Computed values

CdZnGeO4 (Pmma) by GGA-PBE -> conduction-band effective mass 0.16 mₑ
Si8Ti3V (C222), ε_biax = -1% in the (001) plane by GGA-PBEsol -> near-Fermi-level density of states (DOS, window half-width ≈ 0.4 eV) 0.300 states/eV per atom, strain energy 3.392 meV/atom, average in-plane stress (tensile positive) -4.143 GPa